r2SCAN+rVV10 on rev-vdW-DF2 geometries gives an ordered monolayer of the thiol C12H23F3S (R-SH → RS* + ½ H2, R = 12,12,12-trifluorododecyl) on (111) face of bare aluminum (3.63 molecules per nm², 1 per cell) (remark: not checked against measurements) a work function of the uncoated surface of 4.17 eV.